Crystal  Space group  System  Theory  Remark  γ_surf [J/m²]
tetragonal CoNiCu3(110)  I4mm  thickness t = 5.3 Å  DFT-r2SCAN  -  2.04
hexagonal Pt5Al(10-10)  P-62m  thickness t = 16.6 Å  PET-OMat-S (machine-learned potential)  -  1.65
tetragonal SrCoSi(100)  P4/nmm  thickness t = 5.8 Å  SevenNet-0 (machine-learned potential)  -  0.72
δ-NbNi3(001)  -  thickness t = 4.5 Å  DFT-HSE06  doubtful: it includes the strain energy of another functional's geometry  2.73
TaCo3  I4/mmm  (100) surface, 7.2 Å film  DFT-PBEsol  -  3.27
monoclinic HfZr2Cr2N5(100)  C2/m  thickness t = 10.4 Å  DFT-HSE06  doubtful: it includes the strain energy of another functional's geometry  1.69
monoclinic CoCu3(010)  C2/m  thickness t = 6.1 Å  MACE-MPA-0 (machine-learned potential)  -  1.67
orthorhombic Ga5P2Sb3(010)  Imm2  thickness t = 10.3 Å  HSEsol  doubtful: it includes the strain energy of another functional's geometry  0.62
rhombohedral Mg4Cu2Zn(0001)  R-3m  thickness t = 14.1 Å  N12  -  1.04
tetragonal Sc4ZrZn(110)  P4/mmm  thickness t = 9.1 Å  DFT-r2SCAN  -  1.28
monoclinic ScHf2Zn9(100)  C2/m  thickness t = 4.2 Å  SevenNet-0 (machine-learned potential)  -  1.23
hexagonal Sc3ZnGa3Ge2(10-10)  P-62m  thickness t = 11.8 Å  DFT-HSE06  doubtful: it includes the strain energy of another functional's geometry  1.00
tetragonal CaPb(110)  P4/mmm  thickness t = 15.1 Å  DFT-PBEsol  -  0.56
Ga3AlAs2Sb2  Cm  (010) surface, 10.5 Å film  DFT (LDA)  doubtful: it includes the strain energy of another functional's geometry  0.67
tetragonal CaZr4Zn5(110)  P4/mmm  thickness t = 9.5 Å  DFT-HSE06  doubtful: it includes the strain energy of another functional's geometry  1.47
LuTeH  P-6m2  (11-20) surface, 5.8 Å film  DFT-PBEsol  -  1.01